DFT results

formula & space group & case & method & remark & total magnetic moment per atom [μB/atom] & measured \\
\hline
ReTiSSe₃ & P3m1 & - & SCAN & - & 0.11 & - \\
AlCuCo₂ & Fm3̄m & constrained to the Rh₂CuAl lattice & r2SCAN & - & 0.66 & - \\
HfVS₃Se & P3m1 & - & SCAN+rVV10 & - & 0.17 & - \\
hcp Ni & P63/mmc & +1.5% shear strain between [1-100] and [11-20] & MGGAC & - & 0.70 & unstrained Ni (fcc, Fm-3m): saturation moment per atom = 0.62 μB \\
MoNa₂Br₆ & R3̄ & -1.5% strain applied along the [112̄0] axis & LDA & - & 0.22 & - \\
AlCoMn₂ & F4̄3m & [110], [001] shear strain component = +1.5% & HSE06 & doubtful: the run may have ended in a false, metastable or unconverged electronic or spin state & 2.12 & unstrained AlCoMn2 (inverse Heusler, F-43m): saturation moment per atom = 0.487 μB (arc-melted) \\
AlEr₂La & P4/mmm & constrained to the LaEr₂In lattice & r2SCAN & - & 1.37 & - \\
inverse Heusler SnRuMn₂ & F4̄3m & -1.5% isotropic strain within the (111) plane & BEEF-vdW & - & 1.81 & - \\
Mn2VO4 & C2/m & - & HISS & not the ground state & 1.57 & - \\
VRuTaO6 & P42nm & - & r2SCAN+rVV10 & - & 0.21 & - \\
CoSr₃O₆ & C2/m & - & PBEsol+SOC & - & 0.30 & - \\
Sc4NbV3Si4 & I-42m & - & PBEsol+SOC & doubtful: the run may have ended in a false, metastable or unconverged electronic or spin state & 0.02 & - \\
TiAgAu & I4mm & - & HSE06 & - & 0.30 & - \\
V₄Ti₂CN₅ & P3m1 & - & PBEsol & - & 0.13 & - \\
Ni₈Pd & I4/mmm & - & HISS & doubtful: the run may have ended in a false, metastable or unconverged electronic or spin state & 0.83 & - \\
Ga₄HgZnAg₂Sm₂ & C222 & - & PBEsol+SOC & - & 1.15 & - \\
η-Mn3N2 & I4/mmm & -1.5% biaxial strain in the (001) plane & r2SCAN+rVV10 & - & 0.00 & - \\
L12 Ni₃Pt & Pm3̄m & +2% biaxial strain in (110), no Poisson relaxation & r2SCAN & - & 0.73 & unstrained Ni3Pt (Cu3Au type (L1_2), ordered, Pm-3m): saturation moment per atom = 0.38 μB (annealed, ordered; extrapolated to 0 K) \\
Al₂Os₂NdB & P4/mmm & - & rev-vdW-DF2+U & - & 0.60 & - \\
FeLaF₆ & Fm3̄m & -1.6% isotropic strain within the (110) plane & r2SCAN+SOC & - & 0.62 & - \\
Mn₃Nb₂Ti & P4/mmm & -1% strain applied along the [100] axis & AM05 & - & 0.07 & - \\
ordered Ta₀.₅Nb₁.₅Mn & Fmm2 & - & PBEsol+SOC & - & 0.26 & - \\
BiPtEr & F4̄3m & constrained to the ErPtSb lattice & WC & - & 0.91 & - \\
B2 MnZn & Pm3̄m & constrained to the TaMn lattice & HSE06 & - & 2.00 & - \\